At the transition-state theory on rev-vdW-DF2//r2SCAN+rVV10 (no better than guessing on published processes) level, the initial uptake of MoOCl4 with no inhibitor on bare NiAl(110) versus amorphous SiO2 with 4.1 OH per nm² (precursor at 10 Pa) (remark: this method missed its lab check on sticking probabilities; first steps on ideal surfaces, not a film's selectivity; one patch of a glass that a learned potential made; the slab has a lower form; this approach missed its lab check on selectivity; uptake on NiAl(110) may be too high) shows a log10(rate on NiAl(110) / rate on SiO₂) at 250 °C of 2.3, a log10(rate on NiAl(110) / rate on SiO₂) at 400 °C of 2.9 and a log10(rate on NiAl(110) / rate on SiO₂) at 550 °C of 3.1.